Crystal	Symmetry	Functional	Arithmetic mean of the Voigt and Reuss shear moduli [GPa]	VRH-averaged elastic modulus E [GPa]	Single-crystal elastic constant C11 [GPa]	Single-crystal elastic constant C12 [GPa]	Single-crystal elastic constant C13 [GPa]	Single-crystal elastic constant C33 [GPa]
calcium vanadium palladium oxide (CaV2PdO8)	P-3	PET-MAD-S 1.6 (machine-learned potential)	33.22	80.68	69.67	12.28	48.04	129.0